First-principles data

formula	symmetry	method	remark	hole effective mass (harmonic mean over directions) [mₑ]
rhombohedral SrSnS3 (strontium tin sulfide)	R-3, no. 148	r2SCAN+rVV10	doubtful	1.342